DFT results

## Pb2SbBr (space group R-3m)
r2SCAN+rVV10 results
electron occupation of the 6s subshell per lead atom: 1.9
band center ε_6s − E_F of occupied Pb states: -8.60 eV
electron occupation of the 6p subshell per lead atom: 1.8
electron occupation of the 5s subshell per antimony atom: 1.6
band center ε_5s − E_F of occupied Sb states: -9.49 eV
electron occupation of the 5p subshell per antimony atom: 3.6

## YCo5Ga7 (space group Imm2)
r²SCAN results
magnetisation μ_0M: 0.41 T
spin polarization ratio at the Fermi level: -34 %

## AgIn6Sn3 (space group P21/m)
r²SCAN results
electron occupation of the 4d subshell per silver atom: 9.7
band center ε_4d − E_F of occupied Ag states: -5.39 eV
electron occupation of the 5s subshell per indium atom: 1.3
band center ε_5s − E_F of occupied In states: -4.88 eV
electron occupation of the 5p subshell per indium atom: 1.8
band center ε_5p − E_F of occupied In states: -3.56 eV

## C12H12N2S2 (space group P2_1)
r2SCAN+rVV10 results
electron mass 4° off the a-axis: 5.7 m0
electron mass 4° off the ab-plane normal: 9.8 m0
electron effective mass along b: 11 m0

## Na3Sr2US6 (space group C2/m)
r2SCAN+rVV10 results
max. atomic-sphere spin moment m_s: 1.20 Bohr magnetons

## TlGa2NpBr6 (space group P2_1/c), recoil-free γ-ray resonance absorption by neptunium-237
r²SCAN results
δ(Np) relative to NpAl2: 29 mm/s

## KLiLa2Br8 (space group P2/m)
r2SCAN+rVV10 results
electron effective mass along b: 16 m0

## BaBPO5 (space group P3221)
r2SCAN shifted to the HSE06 gap results
direct absorption onset at α = 1 μm⁻¹: 8.39 eV
calculated optical absorption onset relative to E_g: 0.86 eV
direct absorption onset at α = 10 μm⁻¹: 8.78 eV
direct optical absorption coefficient α at λ = 589 nm: 0.00 per μm
ideal PCE at 0.5 μm absorber thickness (direct transitions only): 0.0 %